Computed values

With r2SCAN, we obtain for PdIrVO6 (space group P-31c) a mean Bader basin volume V_Bader of Pd of 11.4 Å^3, a mean Bader basin volume V_Bader of Ir of 11.6 Å^3, a mean Bader basin volume V_Bader of V of 6.2 Å^3 and a mean Bader basin volume V_Bader of O of 10.5 Å^3.
With r2SCAN, we obtain for La₃IrPt₂Sn₃ (space group P6̄2m, #189) an atomic volume of 23.6 Å³ per atom.